Simulation summary

Compound & Space group & System & Method & Remark & Result \\
\hline
bare C54-phase TiSi$_{2}$(001) & - & surface Si atom (bonded to 3 Si and 4 Ti, and to C of the adsorbate; 0.1 Å above the adsorbate-free surface's top heavy atom) beside intact adsorbed hexafluoroacetylacetone (enol), surface coverage 0.64 nm⁻² & r2SCAN ΔSCF on r2SCAN+rVV10 geometries & its lab check passed, but had no case like this; the thin slab distorts; the surface is metastable, as it has a lower form & E$_{B}$(Si 2p3/2) (E$_{F}$ = 0, calibrated to one experimental line) 99.52 eV; E$_{B}$(Si 2p3/2) − E$_{B}$(substrate Si 2p3/2) 0.54 eV; Si 2p3/2 XPS shift due to initial-state effects, measured from the substrate's own peak 0.53 eV; final-state contribution to the Si 2p3/2 core-level shift relative to the substrate peak 0.01 eV \\
gas-phase dissociation In(hmds) → In + hmds & - & hmds: bis(trimethylsilyl)amido & PBE0-D3(BJ)//ωB97X-D3(BJ) & not checked against measurements & 0 K bond dissociation energy 3.39 eV \\
Cu(111) without adsorbates & - & one impact of a neutral 5 eV Cl atom, at normal incidence, aiming point 0.1 Å from the highest Cu atom, line of incidence 0.10 Å from surface Cu and 1.36 Å from Cu at a depth of 2.1 Å, substrate at 0 K, depths relative to the highest substrate atom, positive into the substrate & r2SCAN molecular dynamics & the total energy wasn't well conserved; one trajectory, not a mean & kinetic energy of the impinging particle at a simulation time of 102.3 fs 0.36 eV; kinetic energy of the impinging particle at a simulation time of 142.5 fs 0.41 eV; kinetic energy of the impinging particle at a simulation time of 172.9 fs 1.07 eV; kinetic energy of the impinging particle at a simulation time of 198.4 fs 0.56 eV; kinetic energy of the impinging particle at a simulation time of 242.8 fs 0.28 eV; kinetic energy of the impinging particle at a simulation time of 283 fs 0.44 eV \\
transition state of the gas-phase oxidative addition Ir(acac)(CO)2 + SiH4 → IrH(SiH3)(acac)(CO)2 & - & singlet path; acac: acetylacetonate & ωB97X-D3(BJ) & - & imaginary frequency ν‡ (absolute value) 189 cm^-1; overall charge on the first reactant's atoms by Hirshfeld (stockholder) partitioning 0.03 e \\
interstitial H near the interface of pseudomorphic Si$_{0.75}$Ge$_{0.25}$ on Si(001) & - & d = 4.1 Å into Si from interface 1, 2-fold Si coordination for q = +1, 1-fold for q = -1 & DFT-HSE06 & one site in one model & total spin magnetization in charge state 0 1 Bohr magnetons; d(H–Si), shortest bond of the H atom, q = 0 1.627 angstrom; intrinsic atomic orbital (IAO) partial charge of H in charge state 0 -0.11 e; largest atomic Hirshfeld spin population, on Si, charge state 0 0.17 Bohr magnetons \\
amorphous HfO2 with 6.7 OH per nm² & - & surface Hf atom (bonded to 6 O, and to S of the adsorbate; 3.3 Å below the adsorbate-free surface's top heavy atom) beside intact adsorbed H2S, coverage 0.84 per nm² & r2SCAN on r2SCAN+rVV10 geometries & one small patch, and a learned potential made the glass & ground-state Bader charge of Hf 2.60 e; Bader charge on Hf in the core-hole state, including the charge of the hole 2.73 e \\
the reaction CHCHCHCHCHC* → CHCHCHC* + C2H2* on Al-terminated γ-TiAl(110) & - & - & harmonic transition-state theory on r2SCAN+rVV10//rev-vdW-DF2 & the same calculation in rev-vdW-DF2 missed its lab check on barriers; the slab's lower magnetic state isn't used & log10(k$_{f}$/s⁻¹) at 200 °C 3.6; log10(k$_{f}$/s⁻¹) at 300 °C 5.4; log10(k$_{f}$/s⁻¹) at 400 °C 6.6; log10 of the reverse rate constant in s⁻¹ at 300 °C, per site at unit coverages -1.9 \\
α-quartz SiO$_{2}$ & P3$_{2}$21 & $\mathrm{Cu_{i}}$-$\mathrm{C_{Si}}$ complex, charge 0, spin 1/2, about C2 symmetry, nucleus: O with 2 Si at 1.61 Å, 3.14 Å from the atom with the most spin, mean of 2 alike & PBEsol on HSE06 geometries & - & isotropic hyperfine parameter a for ¹⁷O -1.32 MHz; anisotropic ¹⁷O hyperfine coupling constant b (A∥ = a + 2b) -0.54 MHz; electric quadrupole interaction constant eQV_zz/h of O-17 -5.20 MHz; ∫(ρ↑ − ρ↓) dV over the atom's Voronoi cell 0.004 electrons \\
bare Si(100) in the p(2×2) buckled-dimer reconstruction & - & reacted BMe3 (split into C2H6B (on Si) and CH3 (on Si)), surface coverage 0.85 nm⁻² & r2SCAN on r2SCAN+rVV10 geometries & other products may be lower & ΔE$_{vac}$ (adsorbate-covered minus adsorbate-free surface) -0.54 eV \\
gaseous Mo(CH3C(CH2)(CH3)N)((CH3)3CN)(N(CH3)2)2 & - & - & ωB97X-D3(BJ) & a species has a lower, rearranged form & molecular dipole moment 0.24 D \\
LaF3(0001) & - & reaction La(HCOO)* + 2 F* → La vacancy + LaF2(HCOO)(g) at a top La atom (originally bonded to 9 F), 1.33 nm² cell & rev-vdW-DF2//r2SCAN+rVV10 & not checked against measurements & etch product desorption energy 5.14 eV \\
gas-phase dissociation MoCp(NH2)2⁻ → MoCp(NH2)⁻ + NH2 & - & - & ωB97M-V//ωB97X-D3(BJ) & not checked against measurements; a ground state's spin is unsure & reaction energy for dissociation at 0 K 3.29 eV \\